First-principles data

Crystal & Symmetry & Case & Functional & Remark & Result & experiment \\
\hline
BAs & F-43m, no. 216 & isobaric, 8 GPa hydrostatic pressure & RPBE & - & lattice parameter along the a axis 4.748 angstrom & BAs (zincblende, F-43m) at ambient pressure: a = 4.78 Å (298 K) \\
diamond cubic Si & Fd-3m, no. 227 & H(i)-Ag(Si), global-minimum configuration found for each charge state & DFT (r2SCAN) & - & relaxation volume ΔV_rel of the -1 charge state, Fermi energy at the valence band edge 8.8 Å^3; relaxation volume at charge -1, Fermi level at the bottom of the conduction band 11.6 Å^3; (dE_f/dε_∥)_min over orientations, (001) biaxial strain, tension positive, q = -1, EF = E_VBM -74 meV/%; biaxial strain coefficient of the defect formation energy ((001) plane, tensile positive), highest value over all orientations, charge state -1, Fermi energy at the valence-band edge -61 meV/%; lowest slope of formation energy vs. tensile strain among defect orientations, uniaxial stress along [110], charge -1, Fermi level at the valence band maximum -79 meV/%; maximum strain derivative of the defect formation energy over orientations, uniaxial tension along [110], charge state -1, Fermi level at the VBM 22 meV/% & - \\
amorphous InGaO_x (In/Ga = 1/5) & - & O atom (bonded to 2 Ga; 1.54 Å from the defect) at interstitial H (charge +1; as a hydroxyl; nearest metals Ga at 2.4 Å, Ga at 2.5 Å, In at 2.5 Å, Ga at 2.7 Å and Ga at 3.3 Å) & DFT (r2SCAN) & such values missed their lab check; a learned potential made the glass & oxygen-17 quadrupolar coupling C_Q -4.96 MHz; quadrupolar asymmetry 0.34 & - \\
amorphous In-Ga-Zn oxide (In:Ga:Zn = 1:3:6) & - & O atom (bonded to 1 In, 1 Ga and 1 Zn; 3.67 Å from the defect) at an O vacancy (charge +2; the missing O was bonded to 3 In and 1 Zn; nearest metals Zn at 2.4 Å, In at 2.4 Å, In at 2.5 Å, In at 2.7 Å and In at 2.9 Å) & DFT (r2SCAN) & not checked against measurements; a learned potential made the glass; includes a lasting rearrangement of the glass; without the cell's charged background, about 0.2 eV higher per unit of positive charge; with the core hole its sign may differ & initial-state contribution to the O 1s binding energy shift from the average over O atoms in the defect-free film 0.42 eV; initial-state ΔBE(O 1s) vs. the same atom without the defect 0.17 eV & - \\
NiSi2 & Fm-3m, no. 225 & Al on Si's site near Si on Ni's site & DFT-PBEsol & not checked against measurements; the real crystal may never be dilute in its defects & formation energy referenced to Al substituting for Ni -0.63 eV & - \\
AlSb (space group F-43m) doped with O to 1.1×10²¹ cm⁻³ (6.25% substitution of Sb) & - & neutral dopant array, unrelaxed cell (undoped r2SCAN+rVV10 lattice), site symmetry 3m, SOC off & HSE06 on r2SCAN geometries & not checked against measurements & calculated minority-spin in-gap impurity band centroid above the valence band edge 1.30 eV; calculated lower edge of the spin-down (minority) in-gap impurity band relative to EV 0.67 eV; calculated upper limit of the minority-spin band of impurity gap states above the valence-band maximum (VBM) 1.45 eV; filling fraction of the minority-spin dopant-induced band in the bandgap 0.0 %; O-projected weight of the in-gap impurity band (minority spin) 8 %; contribution from the neighbours of O to the impurity band in the band gap (minority spin) 27 % & - \\
the reaction SiHCl3* → SiCl3* + H* on Si-terminated Mo3Si(110) precovered with 5.9 I per nm² & - & 1.35 nm² cell & harmonic transition-state theory on RPBE//rev-vdW-DF2 & the barrier may be too high, as the path starts above the reactants' lowest state; the layer rearranges into a higher form than its reference, and a lower one may exist; may be too fast, as any rise to the separated fragments isn't counted & log10 of the reactive sticking coefficient at 300 °C, neglecting site blocking by the layer -29.7 & - \\
α-cristobalite SiO2(101) with 4.9 single silanols per nm² & - & band of the bend of CH bonded to two C and Ru (mixed with the C-C stretch of CH bonded to two C and Ru; the 4th highest in wavenumber of 5 such; one mode per cell) at the reacting site before the step O-Ru(C5H5)* + H2O → O-Ru(OH)* + CpH (earlier: RuCp2 binds at O-H and loses Cp as CpH), 1.6 nm² cell & r2SCAN+rVV10 & such values missed their lab check in r2SCAN+rVV10 & ν̃_harm 990 cm-1; vibrational wavenumber in the harmonic approximation with hydrogen exchanged for deuterium 768 cm-1 & - \\
Mo in place of Si at the coincident-lattice interface between the Si-terminated (111) face of CoSi2 and a graphene bilayer & - & area per solute 1.10 nm², commensurate at 3:7 surface cells, twist angle of 10.9°, in-plane strains of 0.1% and 0.1% in the graphene & r2SCAN+rVV10 & not checked against measurements; an idealized interface, with no sites tried inside the graphene & lowest segregation energy, referenced to a substitutional site in bulk CoSi2 (negative values favour segregation) -0.25 eV & - \\
monoclinic HfO2 & P21/c & Al on Hf's site next to Al on Hf's site, net spin 1 μB at charge +1 and 0 μB at charge 0 & DD-r2SCAN & the same atoms are lower as another defect & mass-weighted displacement ΔQ between charge states +1 and 0 3.59 amu^½ Å; maximum displacement of any atom between the q = +1 and q = 0 geometries 0.14 angstrom & - \\
a-HfSiO4 & - & reaction Si-O + CH3OH → Si-OCH3 + H-O of one molecule with one Si-O bond, one bond chosen as representative, 1.62 Å long, coordination 4 O at the attacked Si and 2 Si at the leaving O, angle at that O 133° & rev-vdW-DF2 on r2SCAN+rVV10 geometries & the same calculation in r2SCAN+rVV10 missed its lab check on reaction energies; a learned potential made the glass; other bonds change too; the search is unsure in glasses with a metal & ΔEr with respect to the isolated gas molecule and the empty glass host (exothermic if < 0) 0.94 eV & - \\
cubic SrTiO3 & Pm-3m & Er on Sr's site & DD-RSH-CAM & - & dNN(Er–O) at q = +1 2.34 angstrom; displacement of Er from the lattice site in charge state +1 0.39 angstrom & - \\
amorphous mixed oxide of indium, gallium and zinc in the atomic proportions 4:1:1 & - & O atom (bonded to 2 In and 1 Zn; to 3 In and 1 Zn without the defect; 2.99 Å from the defect) at an O vacancy (charge +2; the missing O was bonded to 2 In and 1 Zn; nearest metals Zn at 1.9 Å, In at 1.9 Å, In at 2.3 Å, In at 3.1 Å and In at 3.2 Å) & DFT (r2SCAN) & not checked against measurements; a learned potential made the glass; without the cell's charged background, about 0.2 eV higher per unit of positive charge; with the core hole its sign may differ & initial-state contribution to the O 1s binding energy shift from the average over O atoms in the defect-free film 0.04 eV; initial-state ΔBE(O 1s) vs. the same atom without the defect 0.12 eV & - \\
isolated Mn atom on a single MoS2 layer & - & adsorption only, no surface reaction & DFT-PBEsol & the same calculation in r2SCAN+rVV10 missed its lab check & energy required to remove the adatom from the surface to vacuum as a free atom 1.66 eV & - \\
β-Si3N4(0001) with 6.0 NH2 and 6.0 NH per nm², then modified (added HF: 1.3 per nm²) & - & recoil ejection of HF from the surface, kick along the outward normal to the group HF as a whole, which has no covalent bonds to the surface and whose F lies 0.94 Å below the highest atom, 1.50 nm² cell at 0 K & RPBE on r2SCAN geometries & not checked against measurements & unrelaxed binding energy of HF (cost of removal as a neutral unit, all atoms fixed) 1.15 eV & - \\
transition state of the gas-phase reaction Hf(CH3)2Cp2 + HOSiH2OSiH2OH → Hf(OSiH2OSiH2OH)(CH3)2Cp + CpH & - & singlet path, step 2 of 2; path: direct proton transfer from the second OH; second reactant: a molecular model of a pair of neighbouring silanols; surface modeled: silica & ωB97X-D3(BJ) & - & separation of the hafnium and oxygen atoms between which the reaction forms a bond 2.27 angstrom; Mayer bond order (MBO) of the Hf–O bond created during the reaction 0.44; separation of the hydrogen and carbon atoms between which the reaction forms a bond 1.11 angstrom; Mayer bond order (MBO) of the H–C bond created during the reaction 0.91; separation of the hydrogen and oxygen atoms between which the reaction forms a bond 1.22 angstrom; Mayer bond order (MBO) of the H–O bond created during the reaction 0.44 & - \\